DFT results

When interstitial N in monoclinic ZrO2 [P21/c] (net spin 0 μB at charge -1 and 1 μB at charge -2) is calculated with r²SCAN (remark: a lower electronic state was found; one charge is never the lowest (negative U); one vibration describes it poorly; the host also self-traps holes; such barriers missed their lab check, and real ones can be far lower), the classical barrier for hole capture at charge state -2 (configuration-coordinate diagram) is 0.20 eV. We ran HISS on iron incorporated on the germanium sublattice in rutile GeO2 [P42/mnm] (spin-polarized, total moment 4 μB at charge state 0 and 5 μB at charge state -1, not the lowest-energy structure but a metastable one at charge state 0) (remark: such barriers missed their lab check, and real ones can be far lower) and found that its classical e⁻ capture barrier (CCD curve crossing, q_initial = 0) is 1.08 eV, its Marcus electron-capture barrier, q = 0 is 1.64 eV, its classical barrier for hole capture at charge state -1 (configuration-coordinate diagram) is 0.01 eV and its Marcus barrier for hole capture in charge state -1 is 0.00 eV. We ran r²SCAN on interstitial H next to interstitial O in bixbyite In2O3 [Ia-3] (net spin 1 μB at charge +2 and 0 μB at charge +1, in a metastable form at charge +1) (remark: the pair isn't bound at some charges; the host also self-traps holes; from an extrapolated curve; such barriers missed their lab check, and real ones can be far lower) and found that its classical barrier for hole capture at charge state +1 (configuration-coordinate diagram) is 0.20 eV and its Marcus barrier for hole capture in charge state +1 is 0.23 eV. When the magnesium-silicon pair (Mg_Si–Si_N) in β-Si3N4 [P63/m] (3-coordinate N site, mean N–Si bond length 1.73 Å, spin-only moments 1 μB (charge 0) and 0 μB (charge -1), charge 0 in a higher-lying local minimum) is calculated with HISS (remark: it has rearranged away from the named sites; such barriers missed their lab check, and real ones can be far lower), the classical e⁻ capture barrier (CCD curve crossing, q_initial = 0) is 0.82 eV, the Marcus electron-capture barrier, q = 0 is 0.55 eV and the Marcus barrier for hole capture in charge state -1 is 1.86 eV. When the sulfur-hydrogen pair (S_O–H_i) in quartz (SiO2) [P3221] (spin-polarized, total moment 0 μB at charge state +1 and 1 μB at charge state 0, not the lowest-energy structure but a metastable one at charge state 0) is calculated with HSE06 (remark: one charge is never the lowest (negative U); one vibration describes it poorly; from an extrapolated curve; such barriers missed their lab check, and real ones can be far lower), the classical e⁻ capture barrier (CCD curve crossing, q_initial = +1) is 0.02 eV and the Marcus electron-capture barrier, q = +1 is 0.15 eV. When Sb on N's site in wurtzite AlN [P63mc] (net spin 1 μB at charge +5 and 0 μB at charge +4, in a metastable form at charge +4) is calculated with DD-r²SCAN (remark: one charge is never the lowest (negative U); the spin is unsure; an unsure charge correction; one vibration describes it poorly; such barriers missed their lab check, and real ones can be far lower), the classical barrier for hole capture at charge state +4 (configuration-coordinate diagram) is 0.00 eV and the Marcus barrier for hole capture in charge state +4 is 0.00 eV. We ran HISS on Fe on Ga's site next to interstitial F in wurtzite GaN [P63mc] (net spin 3 μB at charge +1 and 4 μB at charge 0, in a metastable form at charge 0) (remark: the same atoms are lower as another defect; may be a broken-symmetry spin state; the pair isn't bound at some charges; such barriers missed their lab check, and real ones can be far lower) and found that its classical barrier for hole capture at charge state 0 (configuration-coordinate diagram) is 0.05 eV and its Marcus barrier for hole capture in charge state 0 is 0.06 eV. When a ruthenium interstitial in 4H-SiC (spin-polarized, total moment 1 μB at charge state +1 and 0 μB at charge state 0, not the lowest-energy structure but a metastable one at charge state +1) is calculated with HISS (remark: one charge is never the lowest (negative U); such barriers missed their lab check, and real ones can be far lower), the classical e⁻ capture barrier (CCD curve crossing, q_initial = +1) is 0.77 eV, the Marcus electron-capture barrier, q = +1 is 0.88 eV and the Marcus barrier for hole capture in charge state 0 is 0.97 eV. When Ba on Hf's site next to Ta on Hf's site in monoclinic HfO2 [P21/c] (net spin 0 μB at charge +1 and 1 μB at charge 0) is calculated with DD-r²SCAN (remark: one charge is never the lowest (negative U); the host also self-traps holes; from an extrapolated curve; such barriers missed their lab check, and real ones can be far lower), the classical barrier for hole capture at charge state 0 (configuration-coordinate diagram) is 0.10 eV and the Marcus barrier for hole capture in charge state 0 is 0.19 eV. We ran r²SCAN on the carbon-vacancy pair (C_O–V_O) in beta-Ga2O3 [C2/m] (O sites with 4 Ga ligands, mean bond length 2.01 Å, and 3 Ga ligands, mean bond length 1.87 Å, net spin moment 1 μB when the charge is -1 and 0 μB when it is -2, metastable geometry at charge -1) (remark: one charge is never the lowest (negative U); the carrier changes its orbital on the way; such barriers missed their lab check, and real ones can be far lower) and found that its classical e⁻ capture barrier (CCD curve crossing, q_initial = -1) is 0.03 eV and its Marcus electron-capture barrier, q = -1 is 0.03 eV. When gold incorporated on the aluminum sublattice in sapphire (Al2O3) (total magnetic moment 1 μB for q = -1 and 0 μB for q = -2) is calculated with HSE06 (remark: from an extrapolated curve; such barriers missed their lab check, and real ones can be far lower), the classical barrier for hole capture at charge state -2 (configuration-coordinate diagram) is 1.62 eV. We ran r²SCAN on Sn on Zn's site next to interstitial H in wurtzite ZnO [P63mc] (net spin 0 μB at charge +3 and 1 μB at charge +2, in a metastable form at charge +3) (remark: one charge is never the lowest (negative U); the pair isn't bound at some charges; one vibration describes it poorly; from an extrapolated curve; such barriers missed their lab check, and real ones can be far lower) and found that its classical e⁻ capture barrier (CCD curve crossing, q_initial = +3) is 0.00 eV.